We ran r2SCAN+rVV10 on VBeCs2S4 (space group Fddd) and found that its site moments (V) is 0.94 μB.
We ran r2SCAN+rVV10 on RbAsSe2 (space group C2/c) and found that its band centre from the valence band top (filled shells, Se 4p) is -1.86 eV.
When TbMnInBr6 (space group P-31c) is calculated with r2SCAN+U+rVV10, the energy of formation is -1.50 eV per atom.
We ran r2SCAN+U on CrSr2O3Cl (space group P4/nmm) and found that its electron mass (in the ab plane) is 6.1 m_e and its electron mass (along c) is 3.5 m_e.